PET-OMat-S+D3(BJ) (machine-learned potential) predicts that C2IKN2 (C2/m, monoclinic) (under uniaxial strain of -1% in the [010] direction) has a mean atomic volume of 24.2 Å³ per atom.
PBEsol predicts that LiMnAu2 (Fm-3m) (spins up-up-down-down) has a maximum atom-resolved spin moment of 3.851 Bohr magnetons and an electronic DOS in a window of about ±0.4 eV centered on the Fermi energy of 0.446 states/eV per atom.
MGGAC predicts that ScAl6BP8 (P3m1) (remark: doubtful) has an electron effective mass of 3.76 m_e.
MACE-MPA-0 (machine-learned potential) predicts that GePb3Sn2 (P3m1, trigonal) has a minimum optical phonon frequency ω_min at the Γ point (imaginary modes negative) of 13.32 cm-1.